MoTe2, sheet, -0.5% biaxial strain in its plane by HSE06 => VBM depth below vacuum 5.20 eV